{"compound": "Si (Fd-3m) with Sn on 3.12% of the Si sites (1.5×10²¹ cm⁻³)", "system": "periodic array of neutral dopants, at the undoped r2SCAN lattice, site symmetry -43m", "method": "r²SCAN", "remark": "not checked against measurements", "mean radius R_1 of the first coordination shell of Sn [Å]": 2.526, "shift of Sn away from its nominal lattice site [Å]": 0.00, "mean radius R_1 of the replaced atom's first coordination shell in the dopant-free host [Å]": 2.357}